Calculated properties

* methylated a-SiO2 slab modeling SiOCH, bearing 2.8 Si-CH3 groups and 1.4 OH groups per nm², reaction O-H* + Ru(tmm)(CO)3 → O-Ru(CO)3(tmm·H)* (Ru(tmm)(CO)3 = tricarbonyl(trimethylenemethane)ruthenium) at a full inhibitor layer of benzoic acid (bound by PhCOOH + OH* → C7H5O2* + H2O; 0.7 per nm²), surface cell area 1.45 nm², p = 10 Pa: transition-state theory on optB88-vdW//r²SCAN+rVV10 (remark: not checked against measurements; one patch of a glass that a learned potential made; the product can fall back, so it assumes a further step that takes 1 s; the slab may have a lower form; with estimated vibrations) log₁₀ of the net reaction rate per surface site (s⁻¹) at 150 °C, side reactions ignored -16.4, log₁₀ of the net reaction rate per surface site (s⁻¹) at 250 °C, side reactions ignored -15.9, log₁₀ of the net reaction rate per surface site (s⁻¹) at 350 °C, side reactions ignored -15.6